Calculated properties

Task: estimate the r2SCAN result for MnCu4Au in F-43m.
Answer: maximum spin moment within an atomic sphere 4.24 μB

Task: estimate the r2SCAN result for La12Fe5C15 in P-62m.
Answer: maximum spin moment within an atomic sphere 1.46 μB

Task: estimate the r2SCAN result for Na2MnRh2Se6 in C2/m.
Answer: maximum spin moment within an atomic sphere 3.31 μB

Task: estimate the r2SCAN result for FeZnGe4 in I4/mcm.
Answer: maximum spin moment within an atomic sphere 1.19 μB